First-principles data

| Compound | Space group | System | Method | Remark | Result |
|---|---|---|---|---|---|
| adsorbate-free In2O3(111) in the bixbyite structure | - | C atom (bonded to 3 H and C) of intact adsorbed acetic acid, coverage 0.56 per nm² | HSE06 ΔSCF on r2SCAN+rVV10 geometries | at best metastable, as a reacted form is lower | core-level C 1s binding energy (from the vacuum level of the adsorbate-free surface, calibrated to one measured line) 289.11 eV |
| Mo3Al | Pm-3n | Mo-site Si | optB86b-vdW on r2SCAN geometries | not checked against measurements | solution energy (against bulk Si and bulk Mo) 1.05 eV |
| α-cristobalite SiO2(101) slab with single (Q3) silanols at a coverage of 4.9 nm⁻² | - | Hf atom (in C6H16HfN2O; bonded to O and 2 N, and to 2 O of the surface) of the adsorbed product of the step O-Hf(NEtMe)3* + O → O-HfO(NEtMe)2* + NEtMe (earlier: Hf(NEtMe)4 binds at O-H and loses NEtMe as HNEtMe), coverage 0.61 per nm² | r2SCAN on r2SCAN+rVV10 geometries | the product may have lower forms | Bader charge of Hf (ground state) 2.45 e; Bader charge of Hf (with the core hole, counting its charge) 2.54 e; local spin moment of Hf (ground state) -0.09 μB; local spin moment of Hf (with the core hole) -0.17 μB; adsorbate's gain of Bader electrons with the core hole (which overstates the charge transfer) 0.26 |
| 6-atom Sn cluster on Ru(0001) covered by a full monolayer of H in fcc hollow sites | - | unreacted with the surface | r2SCAN+rVV10 | this method missed its lab check; a larger cell may hold a lower, longer shape; rests on an intact structure that is metastable against reacting with the surface | energy of the heaped or upright form less the flat-lying form 0.64 eV |